Calculated properties

## amorphous InGaZnO4 (a-InGaZnO4), 96 O atoms, undefected host, quenched structure no. 7
r²SCAN results
remark: such values missed their lab check; a learned potential made the glass
absolute oxygen-17 quadrupolar coupling C_Q averaged over all oxygen atoms: 3.52 MHz
mean abs(C_Q) of ¹⁷O (42 sites, O–metal CN = 3): 4.64 MHz
mean abs(C_Q) of ¹⁷O (54 sites, O–metal CN = 4): 2.65 MHz